Calculated properties

WMo3Se4S4 in P3m1 / r2SCAN+rVV10 / in-plane electron effective mass m*ab 0.43 mₑ
monoclinic LiAcMgSe₃ in P2₁/m, No. 11 / r2SCAN / conduction-band effective mass along b 0.38 mₑ / electron effective mass me* at 4° from a 0.44 mₑ / me* (4° from c*) 6.7 mₑ
Cs3P7 in P41 / r2SCAN+rVV10 / in-plane electron effective mass m*ab 1.4 mₑ / electron effective mass along c 1.6 mₑ
orthorhombic PbMn₃(PO₄)₃ in Imma, No. 74 / r2SCAN+U / a-axis electron effective mass 0.77 mₑ / electron effective mass along c 1.0 mₑ
monoclinic GdScGe₂O₇ in C2, No. 5 / r2SCAN / me* (22° from [001]) 0.42 mₑ / electron effective mass perpendicular to that direction 0.53 mₑ
tetragonal Bi₂Cu₂HfO₄Se₂ in I4/mmm, No. 139 / r2SCAN / in-plane electron effective mass m*ab 0.18 mₑ / electron effective mass along c 0.50 mₑ
monoclinic Bi(TeO₃)F in P2₁/m, No. 11 / r2SCAN / me* (9° from [101]) 0.71 mₑ / conduction-band effective mass along b 1.2 mₑ / mn* at 24° to the bc-plane normal 2.6 mₑ
CsKNbCl6 in P-31c / r2SCAN+rVV10 / in-plane electron effective mass m*ab 12 mₑ / electron effective mass along c 12 mₑ
monoclinic Rb₂UI₄Cl₂ in C2/m, No. 12 / r2SCAN+U / a-axis electron effective mass 9.2 mₑ / conduction-band effective mass along b 19 mₑ
trigonal RbSc(SO₄)₂ in P-3m1, No. 164 / r2SCAN / in-plane electron effective mass m*ab 1.1 mₑ / electron effective mass along c 16 mₑ
Tl2Ti2O5 in C2/m / r2SCAN / conduction-band effective mass along b 0.46 mₑ / me* (15° from [001]) 0.55 mₑ / mn* at 15° to the bc-plane normal 0.76 mₑ
TlMnO3 in C2/c / r2SCAN+U / mn* at 11° to the bc-plane normal 0.31 mₑ / electron effective mass perpendicular to that direction 0.53 mₑ
tetragonal Mn₂IrS₄ in P4₁22, No. 91 / r2SCAN / in-plane electron effective mass m*ab 2.2 mₑ / electron effective mass along c 1.6 mₑ
trigonal KTlZnF₆ in P-31c, No. 163 / r2SCAN / in-plane electron effective mass m*ab 0.78 mₑ / electron effective mass along c 1.2 mₑ
monoclinic SrYCuTe₃ in P2₁/m, No. 11 / r2SCAN+rVV10 / conduction-band effective mass along b 0.26 mₑ / electron effective mass me* at 2° from a 0.36 mₑ / me* (2° from c*) 8.3 mₑ
monoclinic C₁₂H₈CdN₈ in C2/c, No. 15 / r2SCAN+rVV10 / electron effective mass along c 7.3 mₑ / conduction-band effective mass along b 16 mₑ